Computed values

TlCdPd4Mg2 [#55] was studied in DFT (r2SCAN), where its shear modulus of elasticity equals 33 GPa and its tensile modulus equals 89 GPa.